DFT results

- o-Hf0.5Zr0.5O2 (Pca2₁, polar), ε_biax = +3%, (001) film, one Hf16Zr16O64 SQS, monodomain, axes: 1 long, 3 along P (P = 0 in fluorite): r2SCAN+rVV10 (remark: not checked against measurements) elastic tensor component C44 84 GPa, elastic tensor component C55 57 GPa, elastic tensor component C66 93 GPa
- polar orthorhombic (Pca21) HfO2 with Y on 6.25% of the cation sites and compensating vacancies on 1.56% of the O sites, ε_biax = -2%, (001) film, one Hf30Y2O63 SQS, monodomain, axes: 1 long, 3 along P (P = 0 in fluorite): DFT-LDA (remark: not checked against measurements) elastic tensor component C44 92 GPa, elastic tensor component C55 97 GPa, elastic tensor component C66 141 GPa
- polar orthorhombic (Pca21) ZrO2 with Mg on 3.12% of the cation sites and compensating vacancies on 1.56% of the O sites, ε_biax = +1%, (111) film, one Zr31MgO63 SQS, monodomain, axes: 1 long, 3 along P (P = 0 in fluorite): GGA-PBEsol (remark: not checked against measurements) elastic tensor component C44 72 GPa, elastic tensor component C55 67 GPa, elastic tensor component C66 102 GPa
- polar orthorhombic (Pca21) HfO2 with Ti on 6.25% of the cation sites, ε_biax = +2%, (001) film, one Hf30Ti2O64 SQS, monodomain, axes: 1 long, 3 along P (P = 0 in fluorite): r2SCAN meta-GGA (remark: not checked against measurements) elastic tensor component C44 86 GPa, elastic tensor component C55 46 GPa, elastic tensor component C66 98 GPa
- polar orthorhombic (Pca21) HfO2 with Al on 6.25% of the cation sites and compensating vacancies on 1.56% of the O sites, ε_biax = -2%, (001) film, one Hf30Al2O63 SQS, monodomain, axes: 1 long, 3 along P (P = 0 in fluorite): r2SCAN meta-GGA (remark: not checked against measurements) elastic tensor component C44 75 GPa, elastic tensor component C55 75 GPa, elastic tensor component C66 122 GPa
- polar orthorhombic (Pca21) Hf0.5Zr0.5O2 with Sc on 12.5% of the cation sites and Ta on 12.5% of the cation sites, stress-free, one quasi-random Hf12Zr12Sc4Ta4O64 cell, single domain, axis 1 the long one and 3 along the polarization as counted from fluorite: HSE06 hybrid DFT (remark: not checked against measurements) elastic tensor component C44 92 GPa, elastic tensor component C55 81 GPa, elastic tensor component C66 124 GPa
- polar orthorhombic (Pca21) Hf0.25Zr0.75O2 with Gd on 12.5% of the cation sites and compensating vacancies on 3.12% of the O sites, σ = 0, Zr21Hf7Gd4O62 SQS (one configuration), monodomain, direction 1 = longest axis, direction 3 = +P defined from the fluorite structure: HSE06 hybrid DFT (remark: not checked against measurements; the polar phase is strongly distorted; a more distorted form of the stress-free polar phase is lower; linear only in small strains) elastic tensor component C44 47 GPa, elastic tensor component C55 41 GPa, elastic tensor component C66 58 GPa
- ferroelectric orthorhombic (Pca2_1) HfO2 with 3.12% uncompensated oxygen vacancies (per O site), monodomain (111) film under 0% biaxial epitaxial strain, Hf32O62 cell, long axis along 1, polarization (relative to fluorite) along 3: GGA-PBEsol (remark: not checked against measurements) elastic tensor component C44 90 GPa, elastic tensor component C55 93 GPa, elastic tensor component C66 133 GPa
- polar orthorhombic (Pca21) Hf0.5Zr0.5O2 with S on 6.25% of the anion sites, σ = 0, Hf16Zr16O60S4 SQS (one configuration), monodomain, direction 1 = longest axis, direction 3 = +P defined from the fluorite structure: GGA-PBEsol (remark: not checked against measurements) elastic tensor component C44 48 GPa, elastic tensor component C55 81 GPa, elastic tensor component C66 122 GPa
- polar orthorhombic (Pca21) HfO2 with Sc on 6.25% of the cation sites and compensating vacancies on 1.56% of the O sites, ε_biax = -2%, (001) film, one Hf30Sc2O63 SQS, monodomain, axes: 1 long, 3 along P (P = 0 in fluorite): DFT-LDA (remark: not checked against measurements) elastic tensor component C44 91 GPa, elastic tensor component C55 103 GPa, elastic tensor component C66 145 GPa
- polar orthorhombic (Pca21) HfO2 with Al on 6.25% of the cation sites and compensating vacancies on 1.56% of the O sites, stress-free, one quasi-random Hf30Al2O63 cell, single domain, axis 1 the long one and 3 along the polarization as counted from fluorite: DFT-LDA (remark: not checked against measurements) elastic tensor component C44 75 GPa, elastic tensor component C55 72 GPa, elastic tensor component C66 113 GPa
- polar orthorhombic (Pca21) HfO2 with Al on 12.5% of the cation sites and compensating vacancies on 3.12% of the O sites, with the dopants clustered on neighbouring sites, stress-free, Hf28Al4O62 cell, single domain, axis 1 the long one and 3 along the polarization as counted from fluorite: HSE06 hybrid DFT (remark: not checked against measurements) elastic tensor component C44 93 GPa, elastic tensor component C55 60 GPa, elastic tensor component C66 113 GPa
- polar orthorhombic (Pca21) HfO2 with Pb on 3.12% of the cation sites and compensating vacancies on 1.56% of the O sites, stress-free, one quasi-random Hf31PbO63 cell, single domain, axis 1 the long one and 3 along the polarization as counted from fluorite: HSE06 hybrid DFT (remark: not checked against measurements) elastic tensor component C44 95 GPa, elastic tensor component C55 85 GPa, elastic tensor component C66 123 GPa
- polar orthorhombic (Pca21) ZrO2 with Be on 3.12% of the cation sites and compensating vacancies on 1.56% of the O sites, σ = 0, Zr31BeO63 SQS (one configuration), monodomain, direction 1 = longest axis, direction 3 = +P defined from the fluorite structure: r2SCAN+rVV10 (remark: not checked against measurements) elastic tensor component C44 81 GPa, elastic tensor component C55 77 GPa, elastic tensor component C66 113 GPa
- polar orthorhombic (Pca21) ZrO2 with Ti on 12.5% of the cation sites, ε_biax = -2%, (001) film, one Zr28Ti4O64 SQS, monodomain, axes: 1 long, 3 along P (P = 0 in fluorite): r2SCAN meta-GGA (remark: not checked against measurements) elastic tensor component C44 84 GPa, elastic tensor component C55 83 GPa, elastic tensor component C66 132 GPa
- polar orthorhombic (Pca21) Hf0.5Zr0.5O2 with C on 6.25% of the cation sites, σ = 0, Hf15Zr15C2O64 SQS (one configuration), monodomain, direction 1 = longest axis, direction 3 = +P defined from the fluorite structure: GGA-PBEsol (remark: not checked against measurements) elastic tensor component C44 73 GPa, elastic tensor component C55 74 GPa, elastic tensor component C66 103 GPa
- polar orthorhombic (Pca21) ZrO2 with Y on 6.25% of the cation sites, Ga on 6.25% of the cation sites and compensating vacancies on 3.12% of the O sites, stress-free, one quasi-random Zr28Y2Ga2O62 cell, single domain, axis 1 the long one and 3 along the polarization as counted from fluorite: GGA-PBEsol (remark: not checked against measurements) elastic tensor component C44 62 GPa, elastic tensor component C55 56 GPa, elastic tensor component C66 90 GPa
- polar orthorhombic (Pca21) Hf0.5Zr0.5O2 with N on 1.56% of the anion sites and F on 1.56% of the anion sites, σ = 0, Hf16Zr16O62NF SQS (one configuration), monodomain, direction 1 = longest axis, direction 3 = +P defined from the fluorite structure: DFT-LDA (remark: not checked against measurements) elastic tensor component C44 90 GPa, elastic tensor component C55 96 GPa, elastic tensor component C66 135 GPa
- polar orthorhombic (Pca21) HfO2 with Ca on 3.12% of the cation sites and compensating vacancies on 1.56% of the O sites, ε_biax = 0%, (001) film, one Hf31CaO63 SQS, monodomain, axes: 1 long, 3 along P (P = 0 in fluorite): r2SCAN meta-GGA (remark: not checked against measurements) elastic tensor component C44 92 GPa, elastic tensor component C55 85 GPa, elastic tensor component C66 124 GPa
- polar orthorhombic (Pca21) ZrO2 with Sc on 6.25% of the cation sites and V on 6.25% of the cation sites, σ = 0, Zr28Sc2V2O64 SQS (one configuration), monodomain, direction 1 = longest axis, direction 3 = +P defined from the fluorite structure: r2SCAN+rVV10 (remark: not checked against measurements) elastic tensor component C44 73 GPa, elastic tensor component C55 55 GPa, elastic tensor component C66 90 GPa
- polar orthorhombic (Pca21) HfO2, (101) film at -3% biaxial strain, single domain, axis 1 the long one and 3 along the polarization as counted from fluorite: r2SCAN meta-GGA (remark: not checked against measurements) elastic tensor component C44 105 GPa, elastic tensor component C55 102 GPa, elastic tensor component C66 154 GPa
- polar orthorhombic (Pca21) HfO2 with La on 12.5% of the cation sites and Ta on 12.5% of the cation sites, stress-free, one quasi-random Hf24La4Ta4O64 cell, single domain, axis 1 the long one and 3 along the polarization as counted from fluorite: GGA-PBEsol (remark: not checked against measurements; the polar phase is strongly distorted) elastic tensor component C44 69 GPa, elastic tensor component C55 32 GPa, elastic tensor component C66 75 GPa
- polar orthorhombic (Pca21) HfO2 with Y on 3.12% of the cation sites, Sc on 3.12% of the cation sites and compensating vacancies on 1.56% of the O sites, stress-free, one quasi-random Hf30YScO63 cell, single domain, axis 1 the long one and 3 along the polarization as counted from fluorite: HSE06 hybrid DFT (remark: not checked against measurements) elastic tensor component C44 92 GPa, elastic tensor component C55 83 GPa, elastic tensor component C66 123 GPa
- Al,Ce-codoped polar orthorhombic (Pca2_1) Hf0.5Zr0.5O2 with Al on 6.25% and Ce on 3.12% of the cation sites and compensating vacancies on 1.56% of the O sites, σ = 0, Zr15Hf14Al2CeO63 SQS (one configuration), monodomain, direction 1 = longest axis, direction 3 = +P defined from the fluorite structure: GGA-PBEsol (remark: not checked against measurements) elastic tensor component C44 76 GPa, elastic tensor component C55 63 GPa, elastic tensor component C66 106 GPa
- La,Ce-codoped polar orthorhombic (Pca2_1) HfO2 with La on 12.5% and Ce on 6.25% of the cation sites and compensating vacancies on 3.12% of the O sites, σ = 0, Hf26La4Ce2O62 SQS (one configuration), monodomain, direction 1 = longest axis, direction 3 = +P defined from the fluorite structure: GGA-PBEsol (remark: not checked against measurements; the polar phase is strongly distorted) elastic tensor component C44 72 GPa, elastic tensor component C55 63 GPa, elastic tensor component C66 83 GPa
- polar orthorhombic (Pca21) HfO2 with Gd on 12.5% of the cation sites and compensating vacancies on 3.12% of the O sites, ε_biax = 0%, (001) film, one Hf28Gd4O62 SQS, monodomain, axes: 1 long, 3 along P (P = 0 in fluorite): r2SCAN meta-GGA (remark: not checked against measurements) elastic tensor component C44 80 GPa, elastic tensor component C55 64 GPa, elastic tensor component C66 104 GPa
- polar orthorhombic (Pca21) ZrO2 with Ge on 6.25% of the cation sites, (001) film at +2% biaxial strain, one quasi-random Zr30Ge2O64 cell, single domain, axis 1 the long one and 3 along the polarization as counted from fluorite: DFT-LDA (remark: not checked against measurements) elastic tensor component C44 76 GPa, elastic tensor component C55 49 GPa, elastic tensor component C66 84 GPa
- polar orthorhombic (Pca21) ZrO2 with La on 12.5% of the cation sites, Ce on 6.25% of the cation sites and compensating vacancies on 3.12% of the O sites, stress-free, one quasi-random Zr26La4Ce2O62 cell, single domain, axis 1 the long one and 3 along the polarization as counted from fluorite: r2SCAN meta-GGA (remark: not checked against measurements; the polar phase is strongly distorted) elastic tensor component C44 67 GPa, elastic tensor component C55 58 GPa, elastic tensor component C66 76 GPa
- polar orthorhombic (Pca21) HfO2 with Pb on 6.25% of the cation sites and compensating vacancies on 3.12% of the O sites, σ = 0, Hf30Pb2O62 SQS (one configuration), monodomain, direction 1 = longest axis, direction 3 = +P defined from the fluorite structure: r2SCAN+rVV10 (remark: not checked against measurements) elastic tensor component C44 92 GPa, elastic tensor component C55 88 GPa, elastic tensor component C66 115 GPa
- Zr-doped o-HfO2 (Pca2₁) at 50% of the cation sites, with the dopants layered in successive adjacent cation planes perpendicular to b, σ = 0, Hf16Zr16O64 simulation cell, monodomain, direction 1 = longest axis, direction 3 = +P defined from the fluorite structure: GGA-PBEsol (remark: not checked against measurements) elastic tensor component C44 86 GPa, elastic tensor component C55 89 GPa, elastic tensor component C66 128 GPa